Simulation summary

Compound; Symmetry; Theory; Calculated electronic band gap [eV]
AlBiO₃; R3̄c, no. 167; HSE06; 3.6
Pd₂Ge; P6₃/mmc, no. 194; r2SCAN-L; 0.0
cubic NO₂; Im3̄, no. 204; BEEF-vdW; 2.8
Hg₃SnS₄; P4̄3m, no. 215; HISS; 1.2